DFT results

With PBE0-D3(BJ) on r2SCAN+rVV10 geometries, we obtain for the reaction Si-CH3 + HBr → Si-Br + CH4 of one molecule with one Si-CH3 bond in organosilicate glass (SiCOH) with CH3/Si = 2/3 (Si27C18O45H54 model) (at one 1.83 Å bond picked as typical, with the attacked Si bonded to 3 O and 1 C, and the leaving C to 3 H and 1 Si at angles of 109°, 110° and 113° to the bond) (remark: not checked against measurements; the glass is a bond-switching model) a relative energy ΔE of the reactant complex (free gas + empty glass = 0) of -0.45 eV.

Calculations on the reaction Si-N + CH3OH → Si-OCH3 + H-N of one molecule with one Si-N bond in a-SiCN:H with 39 at.% H (modeled as Si36N22C28H54) (at one 1.76 Å bond picked as typical, with the attacked Si bonded to 4 N, and the leaving N to 1 H and 2 Si at angles of 112° and 113° to the bond) with rev-vdW-DF2 on r2SCAN+rVV10 geometries (remark: not checked against measurements; the glass is a bond-switching model) yield a relative energy ΔE of the reactant complex (free gas + empty glass = 0) of -0.62 eV.